Simulation summary

| Crystal | Symmetry | System | Functional | Remark | Result |
|---|---|---|---|---|---|
| one Fe atom on unsupported monolayer h-BN with a hole formed by removing one N and its three neighbours, its 6 rim atoms each bonded to one H | - | where the atom settles on the sheet | r2SCAN+rVV10 | - | Bader charge of Fe 0.12 e; Hirshfeld moment of Fe 3.79 μB; net spin moment 4 μB; shortest Fe-B distance 2.21 Å |
| one Fe adatom on defective free-standing monolayer 1T-PtSe<sub>2</sub> (one Pt vacancy) | - | landing site for approach from below | r2SCAN+rVV10 | the atom pulls one of the sheet's from its place | Bader charge of Fe 0.75 e; Hirshfeld moment of Fe 3.09 μB; net spin moment 2 μB; shortest Fe-Se distance 2.41 Å; shortest Fe-Pt distance 2.42 Å |
| one Fe atom on a substrate-free 1T-ZrS<sub>2</sub> single layer with an isolated S vacancy in the upper atomic plane of S | - | adatom arriving from the upper side, at its relaxed position | r2SCAN+rVV10 | - | Bader charge of Fe 0.22 e; Hirshfeld moment of Fe 2.99 μB; net spin moment 2 μB; shortest Fe-S distance 2.29 Å; shortest Fe-Zr distance 2.72 Å |
| hexagonal gallium nitride | P6<sub>3</sub>mc | Fe_Ga at the (0001) I2 stacking fault, defect charge of 0 | DFT-r2SCAN | - | Bader charge of Fe (on the site nearest the fault plane) 1.52 e; distance from Fe to its nearest atom (on the site nearest the fault plane) 1.963 Å; Bader charge of Fe (far from the fault) 1.54 e; distance from Fe to its nearest atom (far from the fault) 1.966 Å; relaxation volume (far from the fault) 0.9 Å³ |